{"formula": "ordered Ba0.5Sr0.5TiO3", "sg": "P4/mmm, No. 123", "xc": "PBE", "E_form [eV per atom]": -3.12}
{"formula": "AuScSe2", "sg": "P3m1", "xc": "PBEsol", "E_form [eV per atom]": -0.90}
{"formula": "CdO4Sn3", "sg": "P4mm, No. 99", "xc": "PBE+D3(BJ)", "E_form [eV per atom]": -1.17}
{"formula": "Fe3GaPr3Zn8", "sg": "Pm-3m, No. 221", "xc": "PBE", "E_form [eV per atom]": -0.12}
{"formula": "ordered Cd0.5Hg0.5Se0.5Te0.5", "sg": "P3m1, No. 156", "xc": "PET-OMat-S (machine-learned potential)", "E_form [eV per atom]": -0.35}
{"formula": "ordered GaAs0.25P0.75", "sg": "P-43m, No. 215", "xc": "r2SCAN", "remark": "doubtful: it includes the strain energy of another functional's geometry", "E_form [eV per atom]": -0.49}
{"formula": "ordered Sr0.5Ca0.5O", "sg": "P-6m2, No. 187", "xc": "r2SCAN+D3(BJ)", "remark": "doubtful: it includes the strain energy of another functional's geometry", "E_form [eV per atom]": -3.06}
{"formula": "NaSbSe2", "sg": "P2/c, No. 13", "xc": "r2SCAN", "remark": "doubtful: it includes the strain energy of another functional's geometry", "E_form [eV per atom]": -0.75}
{"formula": "Ni9PdPt2", "sg": "P4/mmm, No. 123", "xc": "PET-OMat-S (machine-learned potential)", "E_form [eV per atom]": -0.04}
{"formula": "ordered KCd0.5Zn0.5Sb", "sg": "P-6m2, No. 187", "xc": "PBEsol", "E_form [eV per atom]": -0.34}
{"formula": "ordered In0.5Sc0.5N", "sg": "P3m1, No. 156", "xc": "PW91", "remark": "doubtful: it includes the strain energy of another functional's geometry", "E_form [eV per atom]": -0.82}
{"formula": "Li3Mn3O8Sb", "sg": "C2/m, No. 12", "xc": "PBEsol", "E_form [eV per atom]": -1.74}
{"formula": "GeSi6Sn5", "sg": "P3m1, No. 156", "xc": "LDA", "remark": "doubtful: it includes the strain energy of another functional's geometry", "E_form [eV per atom]": 0.16}
{"formula": "Na5LiSe6", "sg": "P-62m", "xc": "PET-MAD-S 1.6 (machine-learned potential)", "E_form [eV per atom]": -0.98}
{"formula": "Ge2Si4Ta2Zr", "sg": "C2, No. 5", "xc": "MACE-MPA-0 (machine-learned potential)", "E_form [eV per atom]": -0.41}
{"formula": "O2Si", "sg": "P6422, No. 181", "xc": "LDA", "E_form [eV per atom]": -3.16, "measured": "O2Si (alpha quartz, P3121): formation enthalpy -910.7 kJ/mol, or -3.146 eV/atom (single crystal, 298.15 K)"}